DFT results

TlN3O9 (R-3c, No. 167); DFT-HSE06; V/N: 18.6 A^3/atom
OsAl5La4Sr2O18 (P-3, No. 147); DFT-HSE06; V/N: 11.0 A^3/atom
HfYLaO5 (Pbca, No. 61), nonmagnetic calculation; r²SCAN+rVV10; V/N: 14.3 A^3/atom
InC2 (P4_2/mmc, No. 131); r²SCAN+rVV10; V/N: 21.0 A^3/atom
CuPO3 (Pma2); DFT-r2SCAN; V/N: 15.4 A^3/atom
GeSiS (P222_1, No. 17); r²SCAN+rVV10; V/N: 22.2 A^3/atom
Nb5Se4 (I4/m, No. 87); DFT-r2SCAN; V/N: 18.9 A^3/atom
NbGaO2 (P6_3/mmc, No. 194); DFT-r2SCAN; V/N: 12.2 A^3/atom
AuHfGeAs (P4/nmm, No. 129); DFT-r2SCAN; V/N: 18.4 A^3/atom
Ta3N4 (P4/mmm); DFT-r2SCAN; V/N: 11.6 A^3/atom
FeLi2F4 (P2_1/c, No. 14); r²SCAN+U; V/N: 9.8 A^3/atom
Ni6Sr18O29 (Pmmm, No. 47); DFT-r2SCAN; V/N: 14.0 A^3/atom
InCrO4 (Cmcm); r²SCAN+U; V/N: 13.2 A^3/atom
LiAgAl2Te4 (Pc); r²SCAN+rVV10; V/N: 29.9 A^3/atom
A15 AlNb3, nonmagnetic calculation; DFT-r2SCAN; V/N: 17.4 A^3/atom
Sc5C3As (Pbam, No. 55); DFT-r2SCAN; V/N: 15.7 A^3/atom